formula, case, method, remark, result
CH* decomposition to C* and H* over carbon-covered Rh(211) (5.6 C adatoms per nm²), lateral cell area: 1.07 nm², harmonic transition-state theory on rev-vdW-DF2, this method missed its lab check on clean surfaces' barriers; the layer rearranges into a lower form than its reference; the layer has a lower arrangement that the search missed; the surface itself rearranges; counts from the reactant's rearranged layer, "200 °C forward rate constant, log10(k/s⁻¹) 1.4; 300 °C forward rate constant, log10(k/s⁻¹) 3.5; 400 °C forward rate constant, log10(k/s⁻¹) 4.9; 300 °C reverse rate constant per site at unit coverages, log10(k/s⁻¹) 5.8"
the reaction Mo(CH2CHCH2)Cp(CO)2* → MoCp(CO)2* + CH2CHCH2* on Mo(110) precovered with 4.6 O per nm², 1.75 nm² cell, harmonic transition-state theory on r2SCAN+rVV10//rev-vdW-DF2, "the same calculation in rev-vdW-DF2 missed its lab check on clean surfaces' barriers; may be too fast, as any rise to the separated fragments isn't counted", "200 °C forward rate constant, log10(k/s⁻¹) 7.0; 300 °C forward rate constant, log10(k/s⁻¹) 8.0; 400 °C forward rate constant, log10(k/s⁻¹) 8.7"